Relaxed structures from a DFT study of the reaction O-H* + SiH3Cl → O-SiH3* + HCl (first ligand exchange) on hydroxylated α-Al2O3(0001), with 15.3 bridging OH per nm²

They can include metastable forms, forms that only their symmetry keeps from distorting, and reference structures, such as a clean host or a free molecule. Many lattices were held, and may come from another functional. Learned potentials proposed many of the starting structures, and made any amorphous part.

A slab (49 Al, 1 Cl, 24 H, 84 O and 1 Si atoms), relaxed in r2SCAN+rVV10 with the first 35 atoms held:
159
Lattice="12.5758 0 0 -6.2879 10.891 0 0 0 25" pbc="T T F"
Al 0.001 0 6
Al 8.085 1.556 6
Al 3.594 3.112 6
Al -0.897 4.668 6
Al 7.187 6.224 6
Al 2.696 7.78 6
Al -1.796 9.335 6
O 11.002 0.59 6.137
O 1.299 1.069 6.137
O 3.871 1.453 6.137
O 6.511 2.146 6.137
O 9.383 2.625 6.137
O -0.621 3.009 6.137
O 2.019 3.702 6.137
O 4.892 4.181 6.137
O 7.464 4.565 6.137
O -2.472 5.258 6.137
O 0.401 5.737 6.137
O 2.972 6.121 6.137
O 5.612 6.814 6.137
O -4.091 7.293 6.137
O -1.519 7.677 6.137
O 1.121 8.369 6.137
O 3.994 8.848 6.137
O 6.565 9.233 6.137
O -3.37 9.925 6.137
O -0.498 10.404 6.137
O 2.074 10.789 6.137
Al 5.391 1.038 7.002
Al 0.899 2.594 7.002
Al 8.984 4.149 7.002
Al 4.492 5.705 7.002
Al 0.001 7.261 7.002
Al -4.491 8.817 7.002
Al 3.594 10.373 7.002
Al 2.696 0.519 7.278
Al 10.78 2.075 7.279
Al 6.289 3.631 7.278
Al 1.797 5.187 7.278
Al -2.694 6.743 7.279
Al 5.39 8.299 7.279
Al 0.899 9.854 7.278
O 4.276 0.067 8.277
O 6.788 0.56 8.275
O 9.599 0.932 8.276
O -0.215 1.623 8.278
O 2.296 2.116 8.277
O 5.107 2.488 8.276
O 7.869 3.178 8.278
O 10.381 3.671 8.276
O 0.617 4.043 8.278
O 3.377 4.733 8.279
O 5.888 5.226 8.276
O 8.7 5.599 8.276
O -1.113 6.29 8.277
O 1.398 6.782 8.275
O 4.208 7.155 8.277
O 6.97 7.845 8.277
O -3.094 8.339 8.275
O -0.283 8.711 8.275
O 2.48 9.402 8.277
O 4.991 9.894 8.275
O -4.774 10.267 8.276
Al 8.087 1.555 9.149
Al 3.595 3.111 9.148
Al -0.896 4.667 9.148
Al 7.187 6.222 9.149
Al 2.695 7.779 9.148
Al -1.795 9.334 9.147
Al -6.287 10.89 9.149
Al 5.389 1.038 9.604
Al 0.896 2.596 9.607
Al 8.981 4.151 9.606
Al 4.487 5.707 9.606
Al -0.002 7.262 9.606
Al -4.495 8.817 9.607
Al 3.591 10.373 9.607
O 8.359 0.122 10.457
O 11.187 0.479 10.462
O 1.111 0.965 10.461
O 3.868 1.678 10.456
O 6.697 2.034 10.461
O 9.196 2.519 10.46
O -0.622 3.234 10.461
O 2.203 3.59 10.472
O 4.703 4.077 10.463
O 7.461 4.789 10.457
O -2.288 5.146 10.461
O 0.212 5.63 10.46
O 2.967 6.342 10.458
O 5.797 6.701 10.462
O 8.297 7.186 10.46
O -1.523 7.901 10.457
O 1.305 8.26 10.458
O 3.806 8.742 10.46
O 6.562 9.457 10.457
O -3.186 9.814 10.461
O -0.686 10.299 10.459
Al 2.695 0.518 11.375
Al 10.781 2.073 11.383
Al 6.291 3.629 11.378
Al 1.795 5.188 11.389
Al -2.694 6.741 11.382
Al 5.389 8.296 11.384
Al 0.899 9.852 11.381
Al 12.553 0.019 11.717
Al 8.063 1.576 11.716
Al 3.575 3.131 11.714
Al -0.921 4.688 11.714
Al 7.163 6.244 11.716
Al 2.671 7.799 11.714
Al -1.82 9.355 11.714
O 4.214 7.319 12.55
O 6.938 0.443 12.603
H 4.827 0.598 12.635
O 9.605 1.099 12.558
O -0.424 1.541 12.624
O 2.456 1.997 12.61
O 5.118 2.649 12.553
O 7.661 3.098 12.621
O -2.046 3.555 12.601
H 8.416 3.713 12.642
O 0.618 4.217 12.575
O 3.179 4.655 12.631
O 6.041 5.108 12.605
H 3.925 5.283 12.625
O 8.706 5.767 12.559
O -1.322 6.21 12.621
O 1.538 6.669 12.587
H -0.566 6.825 12.639
O 6.761 7.764 12.623
O -2.945 8.222 12.6
H 7.515 8.38 12.647
O -0.28 8.882 12.56
O 2.269 9.319 12.622
O 5.139 9.778 12.6
H 3.026 9.931 12.644
O -4.767 10.436 12.558
O -2.219 10.878 12.621
H 0.328 2.159 12.652
H 7.335 0.155 13.43
H 2.88 1.675 13.41
H -1.654 3.273 13.432
H 6.445 4.817 13.428
H -2.554 7.94 13.432
H 5.518 9.486 13.434
H 9.776 1.345 13.468
H 5.303 2.897 13.459
H 0.756 4.53 13.471
H 8.876 6.018 13.468
H 1.888 6.445 13.455
H 4.374 7.514 13.474
H -0.12 9.148 13.466
H -4.6 10.691 13.466
H 2.193 3.526 15.041
H 4.604 4.014 15.059
Cl 2.9 6.297 15.642
Si 3.292 4.27 15.683
H 3.365 3.917 17.12

A slab (49 Al, 1 Cl, 24 H, 84 O and 1 Si atoms), relaxed in r2SCAN+rVV10 with the first 35 atoms held:
159
Lattice="12.5758 0 0 -6.2879 10.891 0 0 0 25" pbc="T T F"
Al 0.001 0 6
Al 8.085 1.556 6
Al 3.594 3.112 6
Al -0.897 4.668 6
Al 7.187 6.224 6
Al 2.696 7.78 6
Al -1.796 9.335 6
O 11.002 0.59 6.137
O 1.299 1.069 6.137
O 3.871 1.453 6.137
O 6.511 2.146 6.137
O 9.383 2.625 6.137
O -0.621 3.009 6.137
O 2.019 3.702 6.137
O 4.892 4.181 6.137
O 7.464 4.565 6.137
O -2.472 5.258 6.137
O 0.401 5.737 6.137
O 2.972 6.121 6.137
O 5.612 6.814 6.137
O -4.091 7.293 6.137
O -1.519 7.677 6.137
O 1.121 8.369 6.137
O 3.994 8.848 6.137
O 6.565 9.233 6.137
O -3.37 9.925 6.137
O -0.498 10.404 6.137
O 2.074 10.789 6.137
Al 5.391 1.038 7.002
Al 0.899 2.594 7.002
Al 8.984 4.149 7.002
Al 4.492 5.705 7.002
Al 0.001 7.261 7.002
Al -4.491 8.817 7.002
Al 3.594 10.373 7.002
Al 2.695 0.517 7.281
Al 10.78 2.072 7.279
Al 6.292 3.631 7.278
Al 1.797 5.187 7.276
Al -2.696 6.744 7.276
Al 5.391 8.299 7.281
Al 0.9 9.855 7.275
O 4.276 0.072 8.278
O 6.788 0.558 8.273
O 9.602 0.929 8.274
O -0.213 1.625 8.281
O 2.295 2.126 8.292
O 5.112 2.493 8.283
O 7.873 3.175 8.277
O 10.382 3.668 8.273
O 0.622 4.045 8.289
O 3.38 4.726 8.284
O 5.887 5.22 8.284
O 8.699 5.597 8.275
O -1.121 6.292 8.268
O 1.397 6.78 8.27
O 4.207 7.148 8.276
O 6.97 7.844 8.278
O -3.096 8.34 8.273
O -0.288 8.714 8.272
O 2.481 9.401 8.271
O 4.993 9.893 8.276
O -4.775 10.27 8.277
Al 8.093 1.548 9.149
Al 3.605 3.11 9.149
Al -0.91 4.669 9.14
Al 2.694 7.781 9.141
Al -1.804 9.34 9.15
Al 7.19 6.222 9.154
Al -6.285 10.89 9.156
Al 5.399 1.034 9.608
Al 0.899 2.594 9.617
Al 8.977 4.141 9.608
Al 4.498 5.706 9.609
Al -0.018 7.284 9.588
Al -4.497 8.815 9.611
Al 3.598 10.363 9.61
O 3.863 1.681 10.443
O 0.169 5.644 10.422
O 1.311 8.248 10.438
O 3.811 8.721 10.448
O 8.365 0.113 10.453
O 11.192 0.472 10.463
O 1.116 0.966 10.465
O 6.711 2.03 10.452
O 9.207 2.512 10.46
O -0.615 3.236 10.467
O 2.222 3.629 10.527
O 4.694 4.088 10.514
O 7.464 4.783 10.46
O -2.296 5.136 10.461
O 2.964 6.304 10.452
O 5.805 6.694 10.461
O 8.302 7.181 10.457
O -1.528 7.903 10.451
O 6.565 9.455 10.464
O -3.186 9.813 10.458
O -0.681 10.295 10.458
Al 1.695 5.234 11.29
Al 2.695 0.509 11.389
Al 10.787 2.062 11.391
Al 6.322 3.621 11.397
Al -2.694 6.74 11.385
Al 5.396 8.284 11.407
Al 0.91 9.838 11.382
Al 12.553 0.005 11.731
Al 8.075 1.558 11.717
Al 3.615 3.089 11.716
Al -0.94 4.675 11.716
Al 7.172 6.241 11.723
Al 2.69 7.781 11.706
Al -1.811 9.35 11.718
O 5.167 2.606 12.508
O 1.584 6.613 12.532
O 4.23 7.284 12.524
O -0.268 8.862 12.549
O 6.948 0.427 12.6
H 4.829 0.589 12.633
O 9.615 1.09 12.559
O -0.418 1.535 12.622
O 2.449 2.013 12.581
O 7.682 3.083 12.619
O -2.037 3.544 12.614
O 0.645 4.252 12.559
O 6.055 5.099 12.608
O 8.715 5.762 12.56
O -1.316 6.205 12.608
H -0.571 6.833 12.627
O 6.775 7.76 12.617
O -2.941 8.22 12.596
H 7.528 8.376 12.646
O 2.272 9.297 12.597
O 5.128 9.765 12.594
O -4.762 10.44 12.564
O -2.219 10.873 12.609
H 0.344 2.139 12.656
H 8.44 3.692 12.656
H 3.035 9.899 12.652
H 4.053 5.311 12.808
O 3.405 4.578 13.002
H 7.328 0.138 13.435
H 5.354 2.656 13.446
H -1.653 3.259 13.448
H 0.719 4.641 13.436
H -2.576 7.953 13.444
H 9.78 1.314 13.475
H 2.782 1.78 13.456
H 6.405 4.836 13.464
H 8.878 6.007 13.472
H 1.848 6.548 13.477
H 4.24 7.409 13.485
H -0.08 9.07 13.466
H 5.423 9.477 13.463
H -4.585 10.657 13.48
H 3.677 2.752 14.638
Si 3.379 4.238 14.713
Cl 2.904 6.708 15.21
H 2.011 4.155 15.263
H 4.622 4.644 15.4

A slab (49 Al, 1 Cl, 24 H, 84 O and 1 Si atoms), relaxed in r2SCAN+rVV10 with the first 35 atoms held:
159
Lattice="12.5758 0 0 -6.2879 10.891 0 0 0 25" pbc="T T F"
Al 0.001 0 6
Al 8.085 1.556 6
Al 3.594 3.112 6
Al -0.897 4.668 6
Al 7.187 6.224 6
Al 2.696 7.78 6
Al -1.796 9.335 6
O 11.002 0.59 6.137
O 1.299 1.069 6.137
O 3.871 1.453 6.137
O 6.511 2.146 6.137
O 9.383 2.625 6.137
O -0.621 3.009 6.137
O 2.019 3.702 6.137
O 4.892 4.181 6.137
O 7.464 4.565 6.137
O -2.472 5.258 6.137
O 0.401 5.737 6.137
O 2.972 6.121 6.137
O 5.612 6.814 6.137
O -4.091 7.293 6.137
O -1.519 7.677 6.137
O 1.121 8.369 6.137
O 3.994 8.848 6.137
O 6.565 9.233 6.137
O -3.37 9.925 6.137
O -0.498 10.404 6.137
O 2.074 10.789 6.137
Al 5.391 1.038 7.002
Al 0.899 2.594 7.002
Al 8.984 4.149 7.002
Al 4.492 5.705 7.002
Al 0.001 7.261 7.002
Al -4.491 8.817 7.002
Al 3.594 10.373 7.002
Al 2.695 0.517 7.281
Al 10.78 2.072 7.28
Al 6.292 3.631 7.278
Al 1.797 5.187 7.276
Al -2.697 6.744 7.276
Al 5.391 8.299 7.281
Al 0.9 9.856 7.276
O 4.276 0.072 8.278
O 6.788 0.558 8.273
O 9.602 0.929 8.274
O -0.213 1.625 8.281
O 2.295 2.126 8.291
O 5.113 2.493 8.282
O 7.873 3.175 8.277
O 10.382 3.668 8.274
O 0.622 4.045 8.289
O 3.38 4.727 8.284
O 5.887 5.22 8.283
O 8.699 5.597 8.274
O -1.121 6.292 8.267
O 1.397 6.78 8.269
O 4.206 7.148 8.277
O 6.97 7.844 8.278
O -3.096 8.34 8.273
O -0.288 8.714 8.272
O 2.481 9.4 8.271
O 4.993 9.892 8.276
O -4.774 10.269 8.277
Al 8.093 1.548 9.15
Al 3.606 3.11 9.147
Al -0.91 4.669 9.14
Al 2.693 7.78 9.141
Al 7.19 6.222 9.154
Al -1.804 9.339 9.151
Al -6.285 10.889 9.156
Al 5.399 1.034 9.608
Al 0.899 2.594 9.617
Al 8.977 4.141 9.608
Al 4.497 5.705 9.609
Al -0.018 7.284 9.588
Al -4.496 8.815 9.611
Al 3.598 10.362 9.61
O 3.863 1.681 10.443
O 0.169 5.643 10.422
O 1.312 8.248 10.437
O 3.811 8.72 10.449
O 8.365 0.113 10.452
O 11.193 0.472 10.463
O 1.116 0.966 10.465
O 6.711 2.031 10.452
O 9.208 2.511 10.46
O -0.616 3.236 10.467
O 2.221 3.628 10.528
O 4.694 4.088 10.512
O 7.464 4.784 10.459
O -2.295 5.136 10.461
O 2.963 6.304 10.454
O 5.804 6.694 10.462
O 8.302 7.182 10.457
O -1.528 7.903 10.451
O 6.564 9.454 10.463
O -3.185 9.813 10.459
O -0.681 10.295 10.459
Al 1.695 5.233 11.292
Al 2.695 0.509 11.388
Al 10.787 2.061 11.392
Al 6.323 3.623 11.398
Al -2.693 6.74 11.385
Al 5.395 8.282 11.408
Al 0.91 9.838 11.381
Al 12.553 0.003 11.731
Al 8.075 1.559 11.717
Al 3.616 3.091 11.713
Al -0.94 4.674 11.715
Al 7.174 6.241 11.724
Al 2.689 7.781 11.706
Al -1.811 9.351 11.72
O 5.165 2.609 12.51
O 1.579 6.616 12.532
O 4.227 7.28 12.529
O -0.266 8.86 12.545
O 6.945 0.43 12.596
H 4.831 0.589 12.633
O 9.615 1.087 12.558
O -0.418 1.533 12.623
O 2.452 2.015 12.585
O 7.681 3.082 12.62
O -2.038 3.543 12.613
O 0.644 4.253 12.562
O 6.057 5.1 12.606
O 8.717 5.763 12.559
O -1.315 6.204 12.607
H -0.569 6.829 12.622
O 6.775 7.759 12.618
O -2.939 8.22 12.597
H 7.526 8.376 12.648
O 2.271 9.297 12.596
O 5.128 9.764 12.594
O -4.761 10.441 12.564
O -2.219 10.875 12.609
H 0.343 2.138 12.659
H 8.439 3.691 12.659
H 3.032 9.901 12.652
H 4.033 5.336 12.797
O 3.399 4.589 12.991
H 7.314 0.144 13.436
H 5.351 2.66 13.448
H -1.656 3.263 13.45
H 0.715 4.65 13.436
H -2.574 7.953 13.446
H 9.784 1.301 13.476
H 2.792 1.77 13.454
H 6.398 4.843 13.467
H 8.878 6.002 13.472
H 1.84 6.557 13.479
H 4.224 7.41 13.491
H -0.057 9.036 13.464
H 5.422 9.474 13.462
H -4.587 10.654 13.481
H 3.694 2.768 14.649
Si 3.385 4.25 14.701
Cl 2.881 6.746 15.214
H 2.02 4.177 15.254
H 4.622 4.696 15.365

A slab (49 Al, 1 Cl, 24 H, 84 O and 1 Si atoms), relaxed in r2SCAN+rVV10 with the first 35 atoms held:
159
Lattice="12.5758 0 0 -6.2879 10.891 0 0 0 25" pbc="T T F"
Al 0.001 0 6
Al 8.085 1.556 6
Al 3.594 3.112 6
Al -0.897 4.668 6
Al 7.187 6.224 6
Al 2.696 7.78 6
Al -1.796 9.335 6
O 11.002 0.59 6.137
O 1.299 1.069 6.137
O 3.871 1.453 6.137
O 6.511 2.146 6.137
O 9.383 2.625 6.137
O -0.621 3.009 6.137
O 2.019 3.702 6.137
O 4.892 4.181 6.137
O 7.464 4.565 6.137
O -2.472 5.258 6.137
O 0.401 5.737 6.137
O 2.972 6.121 6.137
O 5.612 6.814 6.137
O -4.091 7.293 6.137
O -1.519 7.677 6.137
O 1.121 8.369 6.137
O 3.994 8.848 6.137
O 6.565 9.233 6.137
O -3.37 9.925 6.137
O -0.498 10.404 6.137
O 2.074 10.789 6.137
Al 5.391 1.038 7.002
Al 0.899 2.594 7.002
Al 8.984 4.149 7.002
Al 4.492 5.705 7.002
Al 0.001 7.261 7.002
Al -4.491 8.817 7.002
Al 3.594 10.373 7.002
Al 2.696 0.518 7.279
Al 10.78 2.074 7.28
Al 6.289 3.63 7.278
Al 1.796 5.185 7.279
Al -2.694 6.742 7.277
Al 5.39 8.301 7.278
Al 0.899 9.856 7.278
O 4.278 0.068 8.277
O 6.788 0.561 8.275
O 9.597 0.932 8.274
O -0.214 1.626 8.277
O 2.296 2.12 8.282
O 5.107 2.49 8.278
O 7.868 3.179 8.279
O 10.38 3.671 8.275
O 0.619 4.044 8.282
O 3.375 4.732 8.287
O 5.884 5.224 8.279
O 8.697 5.598 8.272
O -1.112 6.289 8.277
O 1.401 6.777 8.278
O 4.202 7.149 8.279
O 6.969 7.846 8.273
O -3.09 8.34 8.271
O -0.28 8.71 8.274
O 2.481 9.402 8.277
O 4.99 9.893 8.276
O -4.772 10.27 8.272
Al 3.596 3.107 9.15
Al -0.898 4.665 9.148
Al 7.185 6.224 9.14
Al 2.693 7.781 9.141
Al -1.791 9.335 9.147
Al 0.003 0.006 9.151
Al 8.087 1.554 9.153
Al 5.392 1.038 9.609
Al 0.894 2.595 9.616
Al 8.977 4.15 9.605
Al 4.483 5.7 9.609
Al -0.001 7.258 9.605
Al -4.485 8.823 9.598
Al 3.594 10.374 9.611
O 8.306 7.185 10.44
O 1.312 8.255 10.445
O 6.572 9.47 10.435
O 8.36 0.122 10.456
O 11.188 0.485 10.452
O 1.11 0.965 10.464
O 3.864 1.675 10.454
O 6.695 2.038 10.463
O 9.192 2.521 10.462
O -0.626 3.236 10.463
O 2.2 3.598 10.498
O 4.691 4.072 10.479
O 7.455 4.796 10.456
O -2.293 5.149 10.455
O 0.211 5.628 10.464
O 2.972 6.321 10.5
O 5.785 6.71 10.459
O -1.517 7.901 10.454
O 3.812 8.719 10.458
O -3.179 9.812 10.455
O -0.678 10.298 10.46
Al 2.689 0.503 11.388
Al 10.775 2.071 11.391
Al 6.288 3.644 11.388
Al 1.77 5.174 11.419
Al -2.692 6.747 11.382
Al 5.431 8.335 11.355
Al 0.911 9.851 11.383
Al 12.544 0.02 11.733
Al 8.06 1.585 11.723
Al 3.577 3.103 11.712
Al -0.945 4.685 11.709
Al 7.192 6.26 11.696
Al 2.674 7.788 11.693
Al -1.81 9.352 11.713
O 5.111 9.765 12.536
O 6.944 0.44 12.61
H 4.832 0.583 12.628
O 9.597 1.107 12.558
O -0.438 1.541 12.624
O 2.443 1.975 12.59
O 5.124 2.675 12.555
O 7.639 3.114 12.618
O 10.509 3.559 12.594
O 0.577 4.235 12.606
O 6.002 5.175 12.565
O 8.709 5.769 12.556
O -1.325 6.214 12.613
H 4.575 6.378 12.624
O 1.551 6.674 12.579
H -0.584 6.844 12.614
O 4.241 7.308 12.641
O 6.768 7.771 12.567
O -2.942 8.225 12.589
O -0.267 8.876 12.557
O 2.288 9.297 12.597
O -4.774 10.424 12.55
O -2.217 10.869 12.616
H 0.317 2.152 12.672
H 8.396 3.726 12.666
O 3.156 4.591 12.708
H 7.49 8.414 12.658
H 3.047 9.905 12.654
H 7.344 0.159 13.439
H 2.783 1.683 13.441
H -1.704 3.285 13.44
H -2.585 7.956 13.44
H 9.793 1.276 13.48
H 5.415 2.666 13.466
H 0.615 4.6 13.495
H 6.271 4.954 13.461
H 8.857 6.024 13.468
H 1.691 6.607 13.527
H -0.107 9.136 13.466
H 5.206 9.519 13.475
H -4.634 10.577 13.486
H 4.369 7.699 13.729
Si 3.245 4.579 14.337
H 4.458 5.262 14.835
H 3.239 3.197 14.886
H 2.057 5.273 14.916
Cl 4.522 8.319 15.206

A slab (49 Al, 1 Cl, 24 H, 84 O and 1 Si atoms), relaxed in r2SCAN+rVV10 with the first 35 atoms held:
159
Lattice="12.5758 0 0 -6.2879 10.891 0 0 0 25" pbc="T T F"
Al 0.001 0 6
Al 8.085 1.556 6
Al 3.594 3.112 6
Al -0.897 4.668 6
Al 7.187 6.224 6
Al 2.696 7.78 6
Al -1.796 9.335 6
O 11.002 0.59 6.137
O 1.299 1.069 6.137
O 3.871 1.453 6.137
O 6.511 2.146 6.137
O 9.383 2.625 6.137
O -0.621 3.009 6.137
O 2.019 3.702 6.137
O 4.892 4.181 6.137
O 7.464 4.565 6.137
O -2.472 5.258 6.137
O 0.401 5.737 6.137
O 2.972 6.121 6.137
O 5.612 6.814 6.137
O -4.091 7.293 6.137
O -1.519 7.677 6.137
O 1.121 8.369 6.137
O 3.994 8.848 6.137
O 6.565 9.233 6.137
O -3.37 9.925 6.137
O -0.498 10.404 6.137
O 2.074 10.789 6.137
Al 5.391 1.038 7.002
Al 0.899 2.594 7.002
Al 8.984 4.149 7.002
Al 4.492 5.705 7.002
Al 0.001 7.261 7.002
Al -4.491 8.817 7.002
Al 3.594 10.373 7.002
Al 2.695 0.519 7.278
Al 10.78 2.075 7.279
Al 6.289 3.631 7.277
Al 1.798 5.187 7.278
Al -2.694 6.742 7.278
Al 5.39 8.298 7.278
Al 0.899 9.854 7.277
O 4.276 0.066 8.277
O 6.788 0.559 8.276
O 9.599 0.932 8.276
O -0.215 1.623 8.279
O 2.296 2.116 8.277
O 5.108 2.488 8.276
O 7.87 3.178 8.278
O 10.381 3.671 8.276
O 0.616 4.043 8.277
O 3.377 4.734 8.278
O 5.889 5.226 8.275
O 8.7 5.599 8.277
O -1.114 6.29 8.278
O 1.398 6.783 8.275
O 4.209 7.154 8.277
O 6.971 7.846 8.278
O -3.094 8.338 8.276
O -0.283 8.711 8.276
O 2.48 9.402 8.277
O 4.991 9.894 8.276
O -4.774 10.267 8.277
Al 0.002 -0.001 9.149
Al 8.087 1.554 9.148
Al 3.595 3.11 9.148
Al -0.896 4.667 9.149
Al 7.187 6.222 9.149
Al 2.696 7.778 9.148
Al -1.795 9.334 9.148
Al 5.389 1.038 9.605
Al 0.897 2.595 9.608
Al 8.981 4.15 9.606
Al 4.488 5.707 9.606
Al -0.002 7.261 9.606
Al -4.495 8.817 9.606
Al 3.591 10.372 9.607
O 8.361 0.122 10.458
O 11.187 0.478 10.464
O 1.111 0.964 10.461
O 3.869 1.678 10.456
O 6.697 2.033 10.461
O 9.198 2.52 10.461
O -0.621 3.233 10.461
O 2.203 3.59 10.471
O 4.704 4.076 10.462
O 7.462 4.789 10.458
O -2.287 5.144 10.463
O 0.213 5.63 10.459
O 2.968 6.342 10.458
O 5.798 6.7 10.463
O 8.298 7.187 10.462
O -1.52 7.902 10.459
O 1.305 8.26 10.458
O 3.806 8.741 10.46
O 6.563 9.456 10.459
O -3.186 9.813 10.462
O -0.685 10.299 10.461
Al 2.695 0.517 11.376
Al 10.782 2.073 11.383
Al 6.292 3.629 11.378
Al 1.795 5.188 11.389
Al -2.693 6.741 11.382
Al 5.39 8.295 11.386
Al 0.9 9.851 11.382
Al 12.553 0.018 11.718
Al 8.065 1.575 11.716
Al 3.575 3.131 11.713
Al -0.921 4.687 11.715
Al 7.164 6.243 11.717
Al 2.672 7.798 11.714
Al -1.819 9.355 11.715
O 6.942 0.441 12.606
H 4.826 0.6 12.635
O 9.605 1.1 12.563
O -0.422 1.539 12.625
O 2.455 1.997 12.607
H 0.333 2.155 12.649
O 5.118 2.648 12.552
O 7.661 3.097 12.622
O -2.039 3.551 12.607
H 8.416 3.712 12.644
O 0.619 4.218 12.575
O 3.179 4.654 12.631
O 6.041 5.107 12.605
H 3.924 5.284 12.628
O 8.707 5.765 12.561
O -1.321 6.21 12.621
O 1.537 6.669 12.584
H -0.566 6.825 12.638
O 4.214 7.319 12.554
O 6.763 7.763 12.623
O -2.942 8.22 12.604
H 7.517 8.379 12.645
O -0.279 8.882 12.563
O 2.271 9.318 12.622
O 5.14 9.776 12.602
H 3.028 9.93 12.644
O -4.766 10.436 12.56
O -2.219 10.878 12.621
H 7.353 0.148 13.425
H 2.871 1.679 13.413
H -1.629 3.26 13.427
H 6.444 4.818 13.429
H -2.538 7.931 13.427
H 5.525 9.484 13.434
H 9.77 1.366 13.468
H 5.307 2.893 13.458
H 0.753 4.535 13.47
H 8.876 6.025 13.467
H 1.881 6.446 13.455
H 4.368 7.533 13.475
H -0.123 9.163 13.466
H -4.601 10.692 13.467
H 2.213 3.452 15.01
H 4.606 4.041 15.042
Si 3.281 4.228 15.665
Cl 2.803 6.238 15.652
H 3.367 3.859 17.096

A slab (49 Al, 1 Cl, 24 H, 84 O and 1 Si atoms), relaxed in r2SCAN+rVV10 with the first 35 atoms held:
159
Lattice="12.5758 0 0 -6.2879 10.891 0 0 0 25" pbc="T T F"
Al 0.001 0 6
Al 8.085 1.556 6
Al 3.594 3.112 6
Al -0.897 4.668 6
Al 7.187 6.224 6
Al 2.696 7.78 6
Al -1.796 9.335 6
O 11.002 0.59 6.137
O 1.299 1.069 6.137
O 3.871 1.453 6.137
O 6.511 2.146 6.137
O 9.383 2.625 6.137
O -0.621 3.009 6.137
O 2.019 3.702 6.137
O 4.892 4.181 6.137
O 7.464 4.565 6.137
O -2.472 5.258 6.137
O 0.401 5.737 6.137
O 2.972 6.121 6.137
O 5.612 6.814 6.137
O -4.091 7.293 6.137
O -1.519 7.677 6.137
O 1.121 8.369 6.137
O 3.994 8.848 6.137
O 6.565 9.233 6.137
O -3.37 9.925 6.137
O -0.498 10.404 6.137
O 2.074 10.789 6.137
Al 5.391 1.038 7.002
Al 0.899 2.594 7.002
Al 8.984 4.149 7.002
Al 4.492 5.705 7.002
Al 0.001 7.261 7.002
Al -4.491 8.817 7.002
Al 3.594 10.373 7.002
Al 2.695 0.519 7.278
Al 10.78 2.075 7.278
Al 6.289 3.631 7.277
Al 1.798 5.187 7.278
Al -2.694 6.742 7.278
Al 5.39 8.298 7.278
Al 0.899 9.854 7.278
O 4.276 0.067 8.278
O 6.788 0.559 8.276
O 9.599 0.932 8.277
O -0.216 1.622 8.279
O 2.296 2.115 8.276
O 5.107 2.487 8.277
O 7.869 3.178 8.278
O 10.381 3.671 8.276
O 0.615 4.044 8.277
O 3.378 4.734 8.277
O 5.889 5.227 8.276
O 8.7 5.599 8.277
O -1.114 6.29 8.279
O 1.398 6.783 8.276
O 4.209 7.155 8.276
O 6.971 7.846 8.279
O -3.093 8.338 8.276
O -0.282 8.711 8.277
O 2.479 9.401 8.279
O 4.991 9.894 8.276
O -4.774 10.267 8.277
Al 8.086 1.555 9.149
Al 3.595 3.11 9.148
Al -0.896 4.666 9.15
Al 7.187 6.222 9.15
Al 2.697 7.777 9.149
Al -1.795 9.335 9.147
Al -6.287 10.889 9.149
Al 5.388 1.039 9.606
Al 0.896 2.593 9.606
Al 8.981 4.151 9.606
Al 4.49 5.705 9.606
Al -0.002 7.261 9.605
Al -4.494 8.818 9.606
Al 3.591 10.372 9.607
O 8.36 0.122 10.459
O 11.186 0.478 10.463
O 1.111 0.963 10.461
O 3.869 1.677 10.458
O 6.696 2.033 10.464
O 9.197 2.52 10.462
O -0.622 3.234 10.46
O 2.204 3.589 10.461
O 4.705 4.074 10.46
O 7.462 4.789 10.459
O -2.287 5.145 10.464
O 0.212 5.631 10.461
O 2.969 6.345 10.455
O 5.798 6.701 10.463
O 8.298 7.188 10.462
O -1.519 7.902 10.46
O 1.303 8.256 10.466
O 3.805 8.742 10.461
O 6.563 9.457 10.459
O -3.186 9.813 10.462
O -0.684 10.3 10.46
Al 2.695 0.518 11.381
Al 10.781 2.073 11.382
Al 6.29 3.629 11.382
Al 1.798 5.184 11.379
Al -2.694 6.741 11.381
Al 5.39 8.296 11.385
Al 0.9 9.852 11.38
Al 12.554 0.019 11.717
Al 8.064 1.577 11.716
Al 3.572 3.132 11.715
Al -0.919 4.687 11.718
Al 7.164 6.244 11.717
Al 2.673 7.797 11.716
Al -1.82 9.356 11.712
O 6.944 0.44 12.609
H 4.82 0.606 12.641
O 9.604 1.1 12.563
O -0.423 1.541 12.623
O 2.447 1.998 12.602
H 0.332 2.156 12.643
O 5.113 2.654 12.561
O 7.661 3.097 12.623
O -2.041 3.553 12.606
H 8.416 3.713 12.644
O 0.623 4.213 12.564
O 3.171 4.652 12.618
O 6.041 5.109 12.604
H 3.925 5.269 12.643
O 8.707 5.767 12.561
O -1.321 6.211 12.622
O 1.556 6.66 12.608
H -0.566 6.825 12.644
O 4.215 7.323 12.559
O 6.764 7.765 12.623
O -2.94 8.221 12.605
H 7.518 8.381 12.643
O -0.281 8.886 12.57
O 2.273 9.32 12.621
O 5.142 9.777 12.603
H 3.031 9.931 12.642
O -4.767 10.434 12.561
O -2.219 10.877 12.623
H 7.365 0.152 13.425
H 2.845 1.714 13.429
H -1.633 3.262 13.426
H 6.438 4.823 13.431
H 1.995 6.352 13.409
H -2.531 7.929 13.424
H 5.537 9.486 13.43
H 9.77 1.367 13.467
H 5.28 2.916 13.467
H 0.8 4.484 13.466
H 8.873 6.031 13.467
H 4.364 7.559 13.475
H -0.143 9.231 13.454
H -4.601 10.697 13.467
H -0.223 7.019 15.147
H 1.084 9.073 15.285
Cl 2.573 6.639 15.787
Si 0.834 7.744 15.88
H 0.486 7.881 17.31
